Computed values

Within PBEsol, the monoclinic P21/c phase of ZrO2 with 6.25 cat.% Sn and an uncompensated O-vacancy site fraction of 3.12% (0 GPa, Zr30Sn2O62 quasirandom supercell, single configuration) (remark: not checked against measurements) is found to have a mean static relative permittivity at constant strain of 22.1, a ⟨ε∞⟩ of 5.57, a lowest principal clamped static permittivity ε^S of 18.3, an ε2^S (static, ε1^S ≤ ε2^S ≤ ε3^S, principal values) of 23.1 and a highest principal component of the static clamped-strain permittivity of 24.9. Within LDA, monoclinic (P21/c) ZrO2 where La occupies 6.25% of the cation sites and F occupies 3.12% of the anion sites (0 GPa, Zr30La2O62F2 quasirandom supercell, single configuration) is found to have a mean static relative permittivity at constant strain of 19.8, a lowest principal clamped static permittivity ε^S of 16.5, an ε2^S (static, ε1^S ≤ ε2^S ≤ ε3^S, principal values) of 20.3 and a highest principal component of the static clamped-strain permittivity of 22.4. rutile TiO2 codoped with 1 Zn_Ti and 2 F_O per 8 f.u. (lowest arrangement found, stress-free, space group C2/m, the ideal rutile cell's axes a ≤ b, single domain at 0 K and fixed strain) was studied in PBEsol (remark: the same calculation in r2SCAN+rVV10 missed its lab check; undoped rutile TiO2 comes out much too soft), where its isotropic average of the static dielectric tensor equals 162, its a-axis static dielectric constant equals 182, its static dielectric constant along b equals 182 and its c-axis static dielectric constant equals 121. calcium-doped tetragonal HfO2 (space group P42/nmc) with Ca on 3.12% of its cation sites and compensating vacancies on 1.56% of its O sites (in-plane lattice fixed to the polar phase's (111) plane at 0% biaxial strain, most stable orientation of this phase, one Hf31CaO63 special quasirandom structure) was studied in r2SCAN (remark: the same calculation in r2SCAN+rVV10 missed its lab check; the tetragonal cell is distorted, and is tetragonal only on average; linear only in small fields), where its mean static relative permittivity at constant strain equals 37.2, its static relative permittivity perpendicular to the film plane, strain held fixed, 4-fold axis inclined about 55° to the normal equals 34.7, its lowest principal clamped static permittivity ε^S equals 20.6, its ε2^S (static, ε1^S ≤ ε2^S ≤ ε3^S, principal values) equals 40.4 and its highest principal component of the static clamped-strain permittivity equals 50.5.